Computed values

crystal  symmetry  method  result
Au2In3Ga9  No. 71  DFT (r2SCAN)  cell volume per atom 19.9 Å³/atom
AgP2  C2/m  DFT (r2SCAN)  resistivity–mean free path product along the worst axis 228 ×10⁻¹⁶ Ω m²
La5Sc4Ge4  No. 87  DFT (r2SCAN)  resistivity–mean free path product along the worst axis 72.0 ×10⁻¹⁶ Ω m²; transport spin polarization Pt 38 %
Mn4InSnC2  P-6m2  DFT (r2SCAN)  mean Bader basin volume V_Bader of Mn 10.4 Å3; mean Bader basin volume V_Bader of In 20.8 Å3; mean Bader basin volume V_Bader of Sn 22.4 Å3; mean Bader basin volume V_Bader of C 10.4 Å3
BiInMoO6  P-31c  DFT (r2SCAN)  bulk modulus K 133 GPa
YPtAl3  No. 107  DFT (r2SCAN)  interband ε2 averaged over 800–2500 nm 36
AlW4S8  F-43m  DFT (r2SCAN)  real part of the relative permittivity at 633 nm 14; imaginary permittivity ε″ at 633 nm 2.8
NbMn12  No. 119  DFT (r2SCAN)  cell volume per atom 14.7 Å³/atom
Sc4Hf2Zr  No. 71  DFT (r2SCAN)  volume scaling exponent of the magnetic moment -0.36; inverse volume compressibility 72.3 GPa
Mg2In3Sn4  No. 12  DFT (r2SCAN)  In 5s electron count per atom (filled states) 1.4; mean energy of the filled indium 5s states measured from the Fermi level -4.79 eV; In 5p electron count per atom (filled states) 1.8; mean energy of the filled indium 5p states measured from the Fermi level -3.59 eV; Sn 5s electron count per atom (filled states) 1.6; mean energy of the filled tin 5s states measured from the Fermi level -7.01 eV
CuFe2(AsO4)2(OH)2  P-1  r²SCAN+U  TN 48 K; mean-field critical temperature 86 K; TCW -93 K
Cs2GeI4  I4/mmm  r²SCAN+rVV10 shifted to the HSE06 gap  refractive index in the long-wavelength limit 2.45; high-frequency dielectric constant ε∞ 6.01; index of refraction at 589 nm 2.72; long-wavelength Δn 0.469; birefringence Δn at 589 nm 0.669; photon energy hν at the 1 per micron onset of direct absorption 1.35 eV
Hf2PdAu6  No. 12  DFT (r2SCAN)  Fermi-level density of states 0.37 per eV per atom
C14H12O8S4  No. 2  r²SCAN+rVV10  elastic stiffness C11 33.2 GPa; elastic stiffness C12 13.0 GPa; elastic stiffness C13 9.8 GPa; elastic stiffness C22 17.0 GPa; elastic stiffness C23 7.6 GPa; elastic stiffness C33 25.5 GPa
BaPt2Al  No. 59  DFT (r2SCAN)  reflectivity (450 nm) 48 %; reflectivity (550 nm) 52 %; reflectivity (633 nm) 59 %; reflectivity (650 nm) 59 %
BaAg4F12  Im-3m  DFT (r2SCAN)  cell volume per atom 17.4 Å³/atom